DFT results

Formula & Symmetry & System & Theory & Remark & Result \\
\hline
o-HfO$_2$ & Pca2$_1$ & Si–N complex (Si$_{Hf}$–N$_{O}$), charge 0, spin 1/2, on the O site with 3 Hf at a mean 2.10 Å, about C1 symmetry, nucleus: O with 4 Hf at 2.11 to 2.27 Å, 2.88 Å from the atom with the most spin & HSE & this charge is never the stable one; the electron may be partly the host's own & ¹⁷O A$_{iso}$ -6.55 MHz; ¹⁷O anisotropic hfi parameter (A∥ − a)/2 -2.91 MHz; eQV_zz/h at the ¹⁷O nucleus -1.56 MHz; electric field gradient asymmetry parameter 0.37; atomic spin population (Voronoi partitioning) 0.017 electrons; s-orbital spin population in the atom's PAW sphere 0.001 electrons \\
alpha-Al$_2$O$_3$ & R-3c & F–C complex (F$_{O}$–C$_{Al}$), charge +3, spin 1/2, about C1 symmetry, nucleus: O with 4 Al at 1.87 to 2.06 Å, 2.43 Å from the atom with the most spin & r2SCAN on HSE06 geometries & in a test radical the isotropic part was over 25% off the all-electron value & ¹⁷O A$_{iso}$ -30.2 MHz; ¹⁷O anisotropic hfi parameter (A∥ − a)/2 -31.6 MHz \\
B1 MgO & - & vacancy–Ga complex (V$_{O}$–Ga$_{Mg}$), charge 0, spin 1/2, about C4v symmetry, nucleus: O with 5 Mg at 2.09 to 2.10 Å and 1 Ga at 2.34 Å, 2.34 Å from the atom with the most spin & PBEsol on HSE06 geometries & - & ¹⁷O A$_{iso}$ -62.1 MHz; ¹⁷O anisotropic hfi parameter (A∥ − a)/2 -6.61 MHz; eQV_zz/h at the ¹⁷O nucleus -0.97 MHz; atomic spin population (Voronoi partitioning) 0.051 electrons \\
baddeleyite (ZrO$_2$) & - & Sc dopant on a Zr site (Sc$_{Zr}$), charge +1, spin 1, about C1 symmetry, nucleus: O with 3 Zr at 2.04 to 2.23 Å, 2.65 Å from the atom with the most spin & PBEsol on HSE06 geometries & a lower, rearranged state exists & ¹⁷O A$_{iso}$ -5.11 MHz; ¹⁷O anisotropic hfi parameter (A∥ − a)/2 -6.83 MHz; eQV_zz/h at the ¹⁷O nucleus -1.61 MHz; atomic spin population (Voronoi partitioning) 0.107 electrons \\
ordered Hf$_{0.5}$Zr$_{0.5}$O$_2$ & Pc & Si–N complex (Si$_{Hf}$–N$_{O}$), polar orthorhombic phase, Hf and Zr in alternate (001) planes, charge +2, spin 1/2, on the O site with 2 Hf and 2 Zr at a mean 2.19 Å, about C1 symmetry, nucleus: O with 1 N at 1.36 Å, 1 Zr at 2.15 Å and 1 Hf at 2.24 Å, 1.36 Å from the atom with the most spin & HSE & - & ¹⁷O A$_{iso}$ -23.4 MHz; ¹⁷O anisotropic hfi parameter (A∥ − a)/2 -37.3 MHz; eQV_zz/h at the ¹⁷O nucleus -11.4 MHz; electric field gradient asymmetry parameter 0.29; atomic spin population (Voronoi partitioning) 0.205 electrons; s-orbital spin population in the atom's PAW sphere 0.004 electrons \\